According to PBE, YScGaN3 (I4mm) (on the lattice of YScInN3) has a theoretical band gap of 0.47 eV.
According to HSE06@PBE, HfWO5 (I4mm, #107) has a theoretical band gap of 3.26 eV.
According to LDA, V2S5 (Cmmm) (at 0.5 GPa) has a theoretical band gap of 0.00 eV.
At the TPSS level, cubic rhenium trioxide shows a theoretical band gap of 0.00 eV. As measured, ReO3 (Pm-3m) has a band gap of 0 eV (metallic, no gap).